Compound, Space group, Case, Theory, Calculated band gap [eV], experiment
AgCuHgSiSe4, "I-4, tetragonal", -, AM05, 0.0, -
ScZrN, P-6m2, -, AM05, 0.0, -
ordered Sr0.5Ca0.5Cu, "Amm2, orthorhombic", -, HSE06, 0.0, -
PtAu5, "C2/m, monoclinic", at 8 GPa, r²SCAN+SOC, 0.0, -
CaSn2N2, "R-3m, rhombohedral", -, HSE06+D3(BJ), 1.8, -
ordered CdS0.2Te0.8, "I-4, tetragonal", +1.12% shear strain between [001] and [110], PBEsol, 0.6, -
Ti3Co, Immm, -, HSE06, 0.0, "Ti3Co (phase not stated): band gap 0 eV (a metal, no gap)"
SnSe2, "R-3m, rhombohedral", -, HSE06+D3(BJ), 1.0, "SnSe2 (CdI2 type (C6), P-3m1): band gap 1.0 eV (indirect)"